DFT results

Within HSEsol, Ti3SnO8 [C2/m] (+2.4% biaxial strain in the (001) plane) is found to have a computed lowest direct bandgap of 3.179 eV.